Simulation summary

rhombohedral antimony in R-3m, biaxial ε∥ = +2%, (10-10) plane
functional: DFT (r2SCAN)
energy relative to the unstrained cell: 4.495 meV/atom
mean in-plane stress, positive in tension: 1.087 GPa

half-Heusler TiIrSb in F-43m
functional: DFT (LDA)
elastic constant C44: 75.48 GPa
Poisson's ratio (Hill average): 0.331
longitudinal speed of sound in a polycrystal: 5.041 km/s
transverse speed of sound in a polycrystal: 2.533 km/s
elastic Debye temperature: 319.8 K

MgBe2N2 (magnesium beryllium nitride) in P-3m1
functional: DFT (PBEsol)
calculated band gap: 4.00 eV

LiAuSn intermetallic in P6_3/mmc
functional: DFT (PBEsol)
remark: without LO-TO splitting
highest zone-center phonon: 311 cm⁻¹

HgBeS2 (mercury beryllium sulfide) in R3m
functional: PET-OMAD-S (machine-learned potential)
remark: without LO-TO splitting
highest zone-center phonon: 592 cm⁻¹

3R-CuRhO2
functional: DFT (PBE)
hole mass (harmonic mean over directions): 2.099 m_e

ScPd2Sn intermetallic in Fm-3m, fixed YPd2Sn cell
functional: revTPSS
density of states within about 0.2 eV of the Fermi level: 0.500 states/eV per atom
mean Fermi velocity: 5.040 10⁵ m/s

cuprite (cuprous oxide), uniaxial strain ∥ [001]: +0.5%
functional: DFT (PBEsol)
lowest optical phonon at the zone centre (negative if imaginary): 64.51 cm⁻¹

Ga4As3Sb in I-42m, fixed In4As3Sb cell
functional: DFT (PBEsol)
mean distance to the nearest neighbour: 2.659 Å
mean distance from the Ga site to its 4 nearest neighbours: 2.685 Å

rhombohedral aluminum carbide, under 15 GPa pressure
functional: DFT (PBEsol)
electron effective mass: 0.34 electron masses

antifluorite potassium telluride, biaxial ε∥ = +1%, (001) plane
functional: DFT (LDA)
electron effective mass: 0.28 electron masses

L12 Zr3Al, under 6 GPa pressure
functional: DFT (LDA)
density of states within about 0.2 eV of the Fermi level: 0.659 states/eV per atom
mean Fermi velocity: 3.857 10⁵ m/s